DFT results

Calculations on a (100) slab of BaRuIrAs2 (I-4m2) (8.2 Å film) with HISS yield a DOS within ~0.2 eV of E_F of 0.314 states/eV per atom. With PBEsol, we obtain for a (10-10) slab of Mn5Ni (P-62m) (14.8 Å film) (remark: doubtful) a DOS within ~0.2 eV of E_F of 1.134 states/eV per atom, a spin polarization P close to the Fermi level of 11.17 % and a maximum site-projected spin moment of 3.473 μ_B.